DFT results

cubic NaSr3Ta4O12 (space group Im-3, cubic) by r2SCAN => volume 12.9 Å³/atom